Simulation summary

Crystal; Space group; System; Method; D(E) averaged from about 0.2 eV below to about 0.2 eV above E_F [states/eV per atom]
Ag₄CaAs₂; R3̄m, #166; constrained to the Ag₄CaSb₂ lattice; DFT (PBEsol); 0.109